Computed values

According to ωB97M-V/SMD//B3LYP-D4, INT2 for Mo–O bond cleavage in MoO₂(OH)-OMoO₂OH (MoO₃ cluster model) by aqueous HF₂⁻ (6 further explicit waters, etchant at 1 mol/L, a path on which the metal first binds the new group; at this point: with the bond whole and a new group other than water on the metal) has a Wiberg bond index (WBI) for the Mo-O bond to the departing group of 0.69, a charge of the central Mo in Knizia's intrinsic atomic orbital scheme of 1.94 e and an IAO charge on the leaving O of -0.82 e.